r²SCAN with spin-orbit coupling predicts that TaTcTe₄ (space group Pc) has a valley splitting Δv of the valence band edge at the r²SCAN level of 0.000 meV.
r²SCAN with spin-orbit coupling gives O₃PbTh (space group Pm3̄m) a valley splitting Δv of the valence band edge at the r²SCAN level of 0.000 meV.
r²SCAN with spin-orbit coupling predicts that KNa2Sb (space group Fm-3m) has a valley splitting Δv of the valence band edge at the r²SCAN level of 0.000 meV.
r²SCAN with spin-orbit coupling gives KPtTlH6 (space group F-43m) a valley splitting Δv of the valence band edge at the r²SCAN level of 234 meV.
r²SCAN with spin-orbit coupling gives BiKLi₂ (space group Fm3̄m) a valley splitting Δv of the valence band edge at the r²SCAN level of 0.000 meV.
r²SCAN with spin-orbit coupling predicts that NbTe₄Tl₃ (space group I4̄3m) has a valley splitting Δv of the valence band edge at the r²SCAN level of 0.000 meV.
r²SCAN with spin-orbit coupling gives AsIZn₂ (space group I4̄2d) a valley splitting Δv of the valence band edge at the r²SCAN level of 0.000 meV.
r²SCAN with spin-orbit coupling predicts that FO₄PbRe (space group P2₁) has a valley splitting Δv of the valence band edge at the r²SCAN level of 6 meV.